At the HSE06 level, Ba₂SrTeO₆ (No. 87) shows a calculated band gap of 5.42 eV.

At the HSE06 level, BeWO₄ (No. 181) shows a calculated band gap of 6.39 eV.

According to r²SCAN+rVV10, TaTe₄S₂ (No. 1) has a calculated band gap of 0.00 eV.

At the HSE06 level, Li₃Al₃SiTe₄Se₄ (No. 3) shows a calculated band gap of 3.06 eV.